First-principles data

Crystal  Space group  System  Theory  Remark  Result
SrScRu2Ge2  P4mm  -  AM05  -  heat of formation -0.5 eV per atom
Ag6In  C2/m  -  vdW-DF2  -  heat of formation 0.0 eV per atom
CaCdAl8O14  C2  +1.5% uniaxial strain along [010], other dimensions held  r²SCAN+D3(BJ)  -  ε∞ (isotropic average) 2.779; n_avg (long-wavelength limit, mean over directions) 1.667
ZnAgRuV  F-43m  fixed VRuRhZn cell  DFT (PBEsol)  -  magnetic moment 0.2 μ_B/atom
Ru  Fmm2  -  RPA@r²SCAN  -  structural energy difference ΔE relative to the hcp phase 128.7 meV/atom
Ta2Hf2CN  Cmmm  -  DFT (PBEsol)  -  D(E) averaged from about 0.2 eV below to about 0.2 eV above EF 0.415 states/eV per atom; orientationally averaged unscreened plasma frequency 4.312 eV; ρ × λ (directional average) 13.93 10⁻¹⁶ Ω m²
MoHfSi4C6  Pmm2  -  DFT (PBEsol)  -  wavenumber of the lowest-lying optical phonon at the Brillouin zone centre (negative if imaginary) 56.96 cm^-1
Fe2Al3Ga  C2  +1% biaxial strain in the (001) plane  DFT (r2SCAN)  without LO-TO splitting  highest optical phonon frequency at Γ 489 cm^-1
H2Mg2O3  P-3m1  -  r²SCAN+D3(BJ)  without LO-TO splitting  highest optical phonon frequency at Γ 3888 cm^-1
CdZn5SSe5  Pm  -  DFT (r2SCAN)  without LO-TO splitting  highest optical phonon frequency at Γ 298 cm^-1
1T-VTe2  -  [1-100], [11-20] shear strain component = +2.25%  rVV10  -  theoretical Eg 0.0 eV
MgCd3SeTe3  R3m  -  DFT (PBEsol)  without LO-TO splitting  highest optical phonon frequency at Γ 249 cm^-1
ordered Cs0.5Rb0.5PbBr3  Pmn2_1  -  DFT (r2SCAN)  -  conduction-band effective mass 0.67 m_e
AlTiSi  P-62m  -  SG4  -  heat of formation -0.5 eV per atom
LiAs3  C2/m  -  DFT-LDA  -  volume per atom 18 Å3/atom
Mg2Sc2Co  I4/mmm  -  hybrid DFT (HSE06)  -  magnetic moment 0.2 μ_B/atom
TiVB4  P6/mmm  2 + 2 superlattice  DFT (PBEsol)  -  phonon-limited basal-plane resistivity at 300 K 9.711 μΩ cm; c-axis ρe-ph at 300 K 13.55 μΩ cm; electron-phonon coupling strength λ 0.262; average distance an electron travels between collisions at 300 K 12.12 nm
NbSnBa2O6  Fm-3m  fixed Ba2SnBiO6 cell  N12-SX  -  theoretical Eg 0.0 eV
RbHS  R3m  pressure: 3 GPa  PET-OMat-S (machine-learned potential)  -  enthalpy relative to the Cmcm phase 6.340 meV/atom
ordered Cd0.25Zn0.75Te  P-4m2  under biaxial strain of -0.8% in the (001) plane  DFT (PBEsol)  -  theoretical Eg 1.0 eV
AlIrF6  R-3  -  DFT (r2SCAN)  -  theoretical direct band gap 2.878 eV
InGaAlAs3  P3m1  +1.5% uniaxial strain along [0001]  GFN1-xTB (tight binding)  -  volume per atom 24 Å3/atom
GeSbSe3  R-3  uniaxial [1-100] strain of -0.5%  r²SCAN+D3(BJ)  -  unit-cell parameter a 6.748 angstrom; cell parameter along the c axis 20.28 angstrom; ρ_calc 5.354 g/cm3; average nearest-neighbor distance 2.475 angstrom; minimum first-shell distance around Ge 2.370 angstrom; maximum distance from Ge to its first-shell neighbors 2.376 angstrom
ordered Mg0.5Cd0.25Zn0.25O  Pmmm  -  r²SCAN+rVV10  -  volume per atom 10 Å3/atom